Within DFT (r2SCAN), the (010) surface of NiAuSn<sub>8</sub> (C222, orthorhombic) (5.8 Å thin film) is found to have an electron work function of 4.3 eV.
The (10-10) surface of C14 TaCr<sub>2</sub> (4.2 Å thin film) was studied in DFT (r2SCAN) (remark: doubtful), where its electron work function equals 4.4 eV.